{"formula": "otherwise clean (10-10)-oriented InN surface", "case": "reaction Ga(CH3)2* → GaCH3* + CH3* (decomposition of an adsorbed fragment; the group's CH3 moves to a surface In atom that is three or more bonds from its site, and its Ga atom bonds to a surface N atom that is two bonds from its site) at two bonded surface atoms (In-H and N-Ga(CH3)2), 1.61 nm² surface cell", "xc": "RPBE//r2SCAN+rVV10", "remark": "not checked against measurements", "reaction energy [eV]": -0.14, "reaction energy (to the product, at the best site found) [eV]": -0.59}
{"formula": "SiI2* → SiI* + I* on Si-terminated TaSi2(10-12) with 15.7 Si/nm² preadsorbed", "case": "surface cell area 1.53 nm²", "xc": "RPBE//rev-vdW-DF2", "remark": "not checked against measurements; the surface itself rearranges; the layer rearranges into a lower form than its reference; the layer is metastable", "reaction energy (each species adsorbed separately) [eV]": -0.25}
{"formula": "the reaction Ta(CH3OH)(CH3O)3N* → Ta(CH3O)3N* + CH3OH* on N-terminated ε-TaN(10-11)", "xc": "RPBE//rev-vdW-DF2", "remark": "this method puts whole depositions too far uphill", "reaction energy (each species adsorbed separately) [eV]": -0.84}
{"formula": "dissociation of adsorbed CH3N(CH3)CH2CHN(CH3)CH3 into adsorbed CH3N(CH3)CH2CH and N(CH3)2 on the Al-terminated NiAl(100) surface", "xc": "RPBE//rev-vdW-DF2", "remark": "not checked against measurements", "reaction energy (each species adsorbed separately) [eV]": -1.55}
{"formula": "dissociation of adsorbed Si3H8 into adsorbed SiH3SiH2 and SiH3 on the Co/Si-terminated CoSi(100) surface bearing 3.4 CO per nm²", "case": "surface cell area 1.17 nm²", "xc": "optB88-vdW//rev-vdW-DF2", "remark": "not checked against measurements; it may split as it lands", "reaction energy (each species adsorbed separately) [eV]": -1.33}
{"formula": "elementary step cyclo[CH2CH2CHCHCH2CHCHCH]* + O* -> cyclo[CCH2CH2CHCHCHCH2CH]* + OH* on the Ir(100) surface", "xc": "optB88-vdW//rev-vdW-DF2", "remark": "not checked against measurements", "reaction energy (each species adsorbed separately) [eV]": -0.12}
{"formula": "bilayer-stepped 4H-SiC(0001), otherwise H-saturated", "case": "reaction SiH3* + H* → SiH2* + H2(g) (elimination from an adsorbed fragment; the group's H leaves with the other site's H) at an atom of a step's edge and a top atom bonded to it (C-SiH3 and Si-H), 2.62 nm² surface cell", "xc": "ωB97M-V//r2SCAN+rVV10 with a CCSD(T) cluster correction", "remark": "not checked against measurements", "reaction energy (to the separated products) [eV]": 1.97, "reaction energy (to the adsorbed products, before desorption) [eV]": 1.93, "desorption energy of the gaseous product [eV]": 0.04}
{"formula": "the reaction SiH3Cl* → SiH3* + Cl* on Ni/Si-terminated NiSi(111) precovered with 1.9 Me-amd per nm²", "case": "1.54 nm² cell, Me-amd: N,N'-dimethylacetamidinate", "xc": "optB88-vdW//rev-vdW-DF2", "remark": "not checked against measurements; an adsorbed state may be short-lived; the layer rearranges into a higher form than its reference, and a lower one may exist; the search may have missed a lower arrangement of the layer", "reaction energy (each species adsorbed separately) [eV]": -0.81}
{"formula": "the reaction SiH2Br2* → SiHBr2* + H* on Sc/Si-terminated ScSi(010) (axes c < a < b)", "xc": "rev-vdW-DF2", "remark": "not checked against measurements; an adsorbate has partly split", "reaction energy (each species adsorbed separately) [eV]": 0.62}
{"formula": "reaction Ru(CH3C(CH2)CC(CH2)CH3)(dmpd)* → Ru(dmpd)* + CH3C(CH2)CC(CH2)CH3* on Ru(10-11)", "case": "dmpd: 2,4-dimethylpentadienyl", "xc": "RPBE//rev-vdW-DF2", "remark": "this method puts whole depositions too far uphill; close to its periodic image, so may depend on the cell's size", "reaction energy (each species adsorbed separately) [eV]": -0.86}
{"formula": "the reaction Hf(MeCp)(NH)* → Hf(MeCp)N* + H* on Hf/N-terminated HfN(100)", "xc": "r2SCAN+rVV10//rev-vdW-DF2", "remark": "this method puts whole depositions too far uphill", "reaction energy (each species adsorbed separately) [eV]": 0.35}
{"formula": "reaction MoO2(acac)2* + O* → MoO2(CH3C(O)CHC(CH2)O)(acac)* + OH* on Mo(321)", "case": "acac: acetylacetonate", "xc": "RPBE//rev-vdW-DF2", "remark": "this method puts whole depositions too far uphill", "reaction energy (each species adsorbed separately) [eV]": -0.04}
{"formula": "ScF3(100) at its sixfold site", "case": "ligand transfer F* + SiCl2(CH3)2 → Cl* + SiFCl(CH3)2, which hands Cl to a top Sc atom (originally bonded to 6 F), 1.62 nm² cell", "xc": "RPBE//r2SCAN+rVV10", "remark": "not checked against measurements; other bonds change too", "reaction energy (from the most strongly bound state found to the separated products) [eV]": 0.57}
{"formula": "uncovered GaAs (110) crystal face", "case": "etch step *AsH2 + *AsH → *As + AsH3(g) (AsH3 forming from AsH2 and a neighbouring AsH; once the site has reacted with 3 HCl), 1.35 nm² surface cell", "xc": "RPBE//r2SCAN+rVV10", "remark": "not checked against measurements; the initial surface may have a lower form; the product's form varies between like surfaces", "reaction energy (to the separated products) [eV]": 0.67, "reaction energy (to the adsorbed products, before desorption) [eV]": 0.84}
{"formula": "Ge(111), with one H on each top Ge atom", "case": "etch step (*Ge)GeI3 → *GeI + GeI2(g) (GeI2 leaving; once the site has reacted with 2 HI), 1.25 nm² cell", "xc": "r2SCAN+rVV10", "remark": "this method missed its lab check on desorption", "reaction energy (to the separated products) [eV]": 0.84, "desorption energy of the gaseous product [eV]": 0.58}
{"formula": "rutile-type TiO2(110) fluorinated to 5.2 terminal F and 5.2 bridging F per square nanometer", "case": "etch step *TiF2 + *O + HF(g) + H2O(g) → *TiF2-F + *O-H + H2O(g) (HF splitting its H-F bond over TiF2 and O, with H2O as the proton's relay), reactant geometry around one Ti of the site: r(Ti-O) = 1.86, 1.90, 1.90, 2.02 Å, r(Ti-F) = 1.97, 1.97 Å, in-plane cell area 1.15 nm²", "xc": "HSE06-D3(BJ)//r2SCAN+rVV10", "remark": "not checked against measurements; sensitive to the slab's thickness; the product is barely a minimum; the surface is metastable, as it has a lower form", "reaction energy (from the separated reactants to the adsorbed products, before desorption) [eV]": 0.05}
{"formula": "dissociation of adsorbed HN(CH3)2 into adsorbed N(CH3)2 and H on Mo/Si-terminated tetragonal MoSi2(110)", "xc": "rev-vdW-DF2", "remark": "not checked against measurements", "reaction energy (each species adsorbed separately) [eV]": 0.32}
{"formula": "dissociation of adsorbed CH2C(CH)CH2 into adsorbed CH2CCH and CH2 on the Al-terminated Ni2Al3(10-11) surface", "xc": "optB88-vdW//rev-vdW-DF2", "remark": "not checked against measurements", "reaction energy (each species adsorbed separately) [eV]": -0.10}
{"formula": "Ge/Si(001)-2×1 with its top layer made of Ge and nothing else adsorbed", "case": "reaction Ga(C2H5)2* → GaC2H5* + H* + C2H4(g) (β-hydride elimination; the group's β H atom goes to a surface Ge atom that is three or more bonds from its site) at the two atoms of one dimer (Ge-Ga(C2H5)2 and Ge-H), 2.36 nm² supercell", "xc": "rev-vdW-DF2//r2SCAN+rVV10", "remark": "not checked against measurements; the surface rearranged as it relaxed", "reaction energy (to the separated products) [eV]": 0.61, "reaction energy (to the adsorbed products, before desorption) [eV]": 0.24, "desorption energy of the gaseous product [eV]": 0.37}
{"formula": "the reaction O2* → 2 O* on Si-terminated tetragonal WSi2(112) precovered with 12.9 O per nm²", "case": "1.24 nm² cell", "xc": "RPBE//rev-vdW-DF2", "remark": "not checked against measurements; the surface itself rearranges; the layer rearranges into a higher form than its reference, and a lower one may exist; it may split as it lands; may include a further rebuilding of the surface", "reaction energy (each species adsorbed separately) [eV]": -3.99}
{"formula": "elementary step N2H4* → NH2NH* + H* on EtCp-covered Rh(111) (1.9 EtCp nm⁻²)", "case": "surface cell area 1.57 nm²", "xc": "optB88-vdW//rev-vdW-DF2", "remark": "not checked against measurements", "reaction energy (each species adsorbed separately) [eV]": -0.18}
{"formula": "fluorinated m-ZrO2(-111) with 18.0 F/nm²", "case": "ligand transfer F* + HCOOH → HCOO* + HF, which hands HCOO to a top Zr atom (originally bonded to 5 F and 3 O), 1.33 nm² surface cell", "xc": "RPBE//r2SCAN+rVV10", "remark": "not checked against measurements; the product has a lower form; the starting site has a lower form; the surface is metastable, as it has a lower form", "reaction energy (from the separated reactants to the separated products) [eV]": 0.99, "desorption energy of the gaseous product [eV]": 0.12}
{"formula": "Al(CH3CH(CH2)CH3)F2(ads) → AlF2(ads) + CH3CH(CH2)CH3(ads) on D0₂₃ ZrAl3(110) (Al-terminated)", "xc": "optB88-vdW//rev-vdW-DF2", "remark": "this method puts whole depositions too far uphill", "reaction energy (each species adsorbed separately) [eV]": 0.49}
{"formula": "reaction NH3* + F* → NH2* + HF* on the Co/Si-terminated CoSi2(110) surface", "xc": "r2SCAN+rVV10//rev-vdW-DF2", "remark": "not checked against measurements", "reaction energy (each species adsorbed separately) [eV]": 0.98}
{"formula": "otherwise clean AlN(11-20)", "case": "reaction Cl* + H* → HCl(g) (recombinative desorption) at two bonded surface atoms (Al-Cl and N-H), 1.07 nm² cell", "xc": "r2SCAN+rVV10", "remark": "not checked against measurements", "reaction energy (to the separated products) [eV]": 2.67}
{"formula": "reaction NH2* + O* → NH* + OH* on the Si/Ti-terminated Ti5Si3(0001) surface", "xc": "optB88-vdW//rev-vdW-DF2", "remark": "not checked against measurements; the program warned about an electronic state; an adsorbed atom has sunk below the surface", "reaction energy (each species adsorbed separately) [eV]": 0.74}
{"formula": "amorphous InGaZnO4", "case": "reaction In-O + HBr → In-Br + H-O of one molecule with one In-O bond, at one 2.07 Å bond picked for a low product, with the attacked In bonded to 6 O, and the leaving O to 1 Ga and 2 In at angles of 98° and 159° to the bond", "xc": "rev-vdW-DF2 on r2SCAN+rVV10 geometries", "remark": "the same calculation in r2SCAN+rVV10 missed its lab check on reaction energies; a learned potential made the glass; other bonds change too; the search is unsure in glasses with a metal; the molecule falls apart with no barrier", "reaction energy (from the free gas and the empty glass, negative if favourable) [eV]": -0.18}
{"formula": "α-cristobalite SiO2(101) with 4.9 single silanols per nm²", "case": "reaction O-Zr(NMe2)3* + OH → O-Zr(NMe2)2(OH)* + NMe2 (ligand's substitution by a radical; following O-H* + Zr(NMe2)4 → O-Zr(NMe2)3* + HNMe2; the grafted Zr is bonded to one O and one OH of the surface), 1.63 nm² cell", "xc": "HSE06-D3(BJ)//r2SCAN+rVV10", "remark": "not checked against measurements; the starting surface has a lower form", "reaction energy (from the separated reactants to the separated products) [eV]": -1.64}
{"formula": "reaction C2H4* → 2 CH2* on Al/Cu-terminated θ-CuAl2(101)", "xc": "rev-vdW-DF2", "remark": "not checked against measurements", "reaction energy (each species adsorbed separately) [eV]": 0.33}
{"formula": "bare (010) surface of β-Ga2O3", "case": "etch step *GaBr2 + HBr(g) → *GaBr2-Br + H (on 1 O) (HBr splitting its H-Br bond; once the site has reacted with 2 HBr), 1.37 nm² surface cell", "xc": "rev-vdW-DF2//r2SCAN+rVV10", "remark": "not checked against measurements; other bonds change too; the surface is metastable, as it has a lower form", "reaction energy (from the separated reactants to the product) [eV]": -1.78}
{"formula": "CH3C(C)O* → CH3CO* + C* on Pt(111)", "xc": "r2SCAN+rVV10//rev-vdW-DF2", "remark": "not checked against measurements", "reaction energy (each species adsorbed separately) [eV]": -0.24}
{"formula": "amorphous Al2O3 with no adsorbates or capping groups", "case": "etch step COF2(g) → COF (on 1 Al and 1 O) + F (on 1 Al), with the surface's O-Al parted (COF2 breaking its C-F bond), 1.11 nm² surface cell", "xc": "r2SCAN+rVV10", "remark": "not checked against measurements; one patch of a glass that a learned potential made", "reaction energy (from the separated reactants to the product) [eV]": -1.87}